Simulation summary

## cleavage of iodine from surface-bound WO$_2$I$_2$, with WO$_2$I and I both staying adsorbed, on tetragonal WSi$_2$(112) terminated by silicon
rev-vdW-DF2 results
remark: this method missed its lab check; the surface itself rearranges; the saddle is mainly another motion than the bond's breaking
E$_a$ from the adsorbed reactant: 0.14 eV

## a-InGaZnO (In:Ga:Zn = 2:1:1), O atom (bonded to 2 In, 1 Ga and 1 Zn at 1.94 to 2.22 Å), defect-free, quenched sample 1
HSE06 on r²SCAN geometries results
remark: such values missed their lab check; a learned potential made the glass; the sign means little, as η is near 1
C_Q(¹⁷O): 2.35 MHz

## Mo(110), with half a layer of O in threefold hollows (2×1), surface Mo atom (bonded to O and 10 Mo, and to Cl of the adsorbate; 1.1 Å below the adsorbate-free surface's top heavy atom; one of 4 alike) beside reacted TaCl5 (split into Cl4Ta (on Mo and O) and Cl (on Mo)), coverage 0.89 per nm²
r²SCAN ΔSCF on r²SCAN+rVV10 geometries results
remark: its lab check passed, but had no case like this; other products may be lower
Mo 3d5/2 binding energy (referenced to the Fermi level, calibrated to one measured line): 228.09 eV
Mo 3d5/2 BE shift from the substrate signal: 0.19 eV
Mo 3d5/2 CLS in the initial-state approximation, relative to the substrate peak: 0.34 eV
ΔBE_final(Mo 3d5/2) vs. substrate peak: -0.15 eV

## bare Ru(0001) versus methylated amorphous SiO$_2$ (a model of SiOCH), with 2.8 Si-CH$_3$ and 1.4 OH per nm², initial uptake of bis(cyclopentadienyl)ruthenium after the inhibitor trimethoxy(propyl)silane (100 Pa; a full layer wherever it stays), precursor at 10 Pa
transition-state theory on optB88-vdW//r²SCAN+rVV10 (no better than guessing on published processes) results
remark: r2SCAN+rVV10 missed its lab check on sticking probabilities; first steps on ideal surfaces, not a film's selectivity; one patch of a glass that a learned potential made; the slab may have a lower form; this approach missed its lab check on selectivity; uptake on Ru(0001) may be too high; uptake on SiOCH may be too low
log10 of the ratio of the uptake rate on Ru(0001) to that on SiOCH at 150 °C: 10.9
log10 of the ratio of the uptake rate on Ru(0001) to that on SiOCH at 250 °C: 7.9
log10 of the ratio of the uptake rate on Ru(0001) to that on SiOCH at 350 °C: 6.0